{"compound": "Hf2Ag", "space_group": "I4/mmm", "method": "PBE", "DOS within ~0.2 eV of E_F [states/eV per atom]": 0.409, "average band velocity magnitude at E_F [10⁵ m/s]": 4.691}
{"compound": "Fe4PtNi5", "space_group": "P2/m", "system": "-3% biaxial strain in the (100) plane", "method": "PBEsol", "DOS within ~0.2 eV of E_F [states/eV per atom]": 0.837, "spin polarization around the Fermi energy [%]": -45.85, "largest on-site spin moment [μB]": 2.651, "strain energy [meV atom⁻¹]": 31.75, "avg. in-plane stress (+ = tension) [GPa]": -15.15}